DFT results

Compound & Space group & Method & Result \\
\hline
ScPdPt6 & P4/mmm & r2SCAN meta-GGA & Sc 3d orbital occupancy per atom 1.8; occupied Sc 3d band centre relative to EF -3.23 eV; Pd 4d orbital occupancy per atom 9.3; occupied Pd 4d band centre relative to EF -2.58 eV; Pt 5d orbital occupancy per atom 8.9; occupied Pt 5d band centre relative to EF -3.36 eV \\
RbCrSnS4 & Pm & r²SCAN+rVV10 & Rb 4p orbital occupancy per atom 6.0; occupied Rb 4p band center relative to the valence band maximum -10.54 eV; Cr 3d orbital occupancy per atom 4.6; occupied Cr 3d band center relative to the valence band maximum -1.68 eV; Sn 5s orbital occupancy per atom 1.2; occupied Sn 5s band center relative to the valence band maximum -7.71 eV \\
YRuIn3 & Pm-3m & r2SCAN meta-GGA & In 5p orbital occupancy per atom 2.0; occupied In 5p band centre relative to EF -3.06 eV \\
La2Ir4AsP3 & P-4m2 & r2SCAN meta-GGA & As 4s orbital occupancy per atom 1.5; occupied As 4s band centre relative to EF -12.30 eV; As 4p orbital occupancy per atom 3.4; occupied As 4p band centre relative to EF -4.99 eV; P 3p orbital occupancy per atom 3.5; occupied P 3p band centre relative to EF -5.11 eV \\